Computed values

crystal; system; method; remark; result
the reaction MoF4* → MoF3* + F* on Si-terminated Mo3Si(110) precovered with 17.7 Si per nm²; 1.35 nm² cell; RPBE//rev-vdW-DF2; "an adsorbed state may be short-lived; the surface itself rearranges; the search may have missed a lower arrangement of the layer; no saddle, as the path falls straight to the products; the top lies below the separated reactants or products"; energy of the proposed path's top above the separately adsorbed products 1.39 eV
CH3OH(ads) → CH2OH(ads) + H(ads) on Ru(10-15) with 1.2 nm⁻² of preadsorbed 2,3-dimethylbutadiene; 1.69 nm² cell, dmbd: 2,3-dimethylbutadiene; rev-vdW-DF2; -; "C-H distance in the transition state (breaking bond) 1.44 Å; magnitude of the transition state's imaginary frequency (rigid slab) 841 cm-1; net Bader charge on the adsorbate in the transition state -0.14 e; zero-point correction to the forward barrier -0.16 eV"
gallium(III) nitride (GaN); palladium incorporated on the gallium sublattice, charge state 0, 3 unpaired spins, defect concentration 1e20 cm⁻³; r2SCAN + T-matrix and Boltzmann transport; "this method missed its lab check; leaves out scattering by the defect's spin or reorientation"; "lattice thermal conductivity at 300 K (perpendicular to c) 122 W/(m K); lattice thermal conductivity at 300 K (along c) 123 W/(m K)"
N vacancy near the interface of SiO2 on Si3N4 (model 2); layer: amorphous Si3N4, distance from interface 2: 1.2 Å, bonded atoms: 3 Si; HSE06; "one site in one model; the defect moves or rebonds away from this site; this method missed its lab check"; "transition level above valence band of amorphous Si3N4 (+1/-1) 2.15 eV; transition level below conduction band of amorphous Si3N4 (+1/-1) 2.30 eV; transition level above valence band of amorphous SiO2 (+1/-1) 4.77 eV; transition level below conduction band of amorphous SiO2 (+1/-1) 2.71 eV"
Ga-Zn-O in the amorphous phase (Ga:Zn at. ratio 1:5); "Ga atom (bonded to 4 O; 3.22 Å from the defect) at an O vacancy with one H 2.8 Å away (charge -1; as H on metal; the missing O was bonded to 1 Ga and 2 Zn; the metals nearest to the vacant site are Zn at 1.5 Å, Ga at 1.6 Å, Zn at 1.9 Å, Zn at 3.2 Å and Zn at 3.5 Å)"; r2SCAN; "such values missed their lab check; a learned potential made the glass; metals trap two of the electrons, and in HSE06 such forms are almost never as stable as charge +1"; "quadrupole coupling C_Q of ⁷¹Ga 15.0 MHz; field-gradient asymmetry η 0.72"
germanium (Ge); carbon-arsenic pair (C_Ge–As_Ge), at the measured lattice, charge -1, C3v symmetry, local vibrational mode: the only one, 2-fold degenerate; r2SCAN; "the cell may be too small; may depend on the cell's size and k-points"; isotope shift of the harmonic wavenumber (¹³C in place of ¹²C at the defect's C) -24.3 cm-1
otherwise clean Si0.25Ge0.75(001)-2×1; band of the bend of SiH bonded to two Ge and Si (4 modes per cell) at the reacting site before the step H* + H* → H2(g) (at the two atoms of one dimer (Si-H and Si-H)), cell covering 2.5 square nanometres; PBEsol; not checked against measurements; infrared intensity (per cell, field normal to the surface) 0.4 km/mol
an N vacancy with added 2 F near the interface of Si2N2O on Si(001); 0.2 Å into the Si from interface 1; HISS; "one site in one model; the same calculation in HSE06 missed its lab check"; "transition level above valence band of Si (+3/+2) 0.02 eV; transition level above valence band of Si (+2/+1) 0.45 eV"